Formula  Symmetry  System  Functional  Remark  Result
Si  -  vanadium at an interstitial site, minimum-energy configuration at every charge state  hybrid DFT (HSE06)  -  formation energy change ΔE_form at the VBM for defect charge +2 and a -1.5% hydrostatic change in cell volume 81 meV; formation energy change ΔE_form at the VBM for defect charge +2 and a +1.5% hydrostatic change in cell volume -77 meV; strain-induced shift in formation energy under -2% in-plane biaxial strain on (001), q = +2, E_F = E_VBM 327 meV; strain-induced shift in formation energy under +2% in-plane biaxial strain on (001), q = +2, E_F = E_VBM 210 meV; formation energy change ΔE_form at the VBM for defect charge +2 (uniaxial stress ∥ [110], -1% strain) 178 meV; formation energy change ΔE_form at the VBM for defect charge +2 (uniaxial stress ∥ [110], +1% strain) 48 meV
zinc-blende SiC  -  carbon–hydrogen complex (C_Si–H_i), minimum-energy configuration at every charge state  hybrid DFT (HSE06)  not checked against measurements  formation energy change ΔE_form at the VBM for defect charge +1 and a -1.5% hydrostatic change in cell volume -82 meV; formation energy change ΔE_form at the VBM for defect charge +1 and a +1.5% hydrostatic change in cell volume 77 meV; formation energy shift for q = +1 at E_F = E_V under -2% in-plane biaxial strain on (001), energetically preferred orientation -76 meV; formation energy shift for q = +1 at E_F = E_V under +2% in-plane biaxial strain on (001), energetically preferred orientation 272 meV; ΔE_form (-1% strain, uniaxial stress ∥ [110], q = +1, E_F at VBM, most stable orientation) -48 meV; ΔE_form (+1% strain, uniaxial stress ∥ [110], q = +1, E_F at VBM, most stable orientation) -6 meV
monoclinic HfO2  P2_1/c  barium replacing hafnium (Ba_Hf), minimum-energy configuration at every charge state  hybrid DFT (HSE06)  not checked against measurements  formation energy change ΔE_form at the VBM for defect charge -2 and a -1.5% hydrostatic change in cell volume 379 meV; formation energy change ΔE_form at the VBM for defect charge -2 and a +1.5% hydrostatic change in cell volume -405 meV; strain-induced shift in formation energy under +2% in-plane biaxial strain on (001), q = -2, E_F = E_VBM -850 meV; formation energy change ΔE_form at the VBM for defect charge -2 (uniaxial stress ∥ [100], -1% strain) 188 meV; formation energy change ΔE_form at the VBM for defect charge -2 (uniaxial stress ∥ [100], +1% strain) -203 meV